[rev-vdW-DF2//r²SCAN+rVV10] OH-terminated SiO2(101) (α-cristobalite, single silanols, 4.9 OH nm⁻²), etch step (*O)3ZrF + HCl(g) → (*O)2ZrClF···*OH (HCl adding across the Zr-O back bond; Zr in place of the reacting Si atom), A_cell = 1.63 nm² (remark: not checked against measurements; a lower adsorbed state, with the proton already passed, may exist): initial-state adsorption energy Ead (negative for binding) = -0.42 eV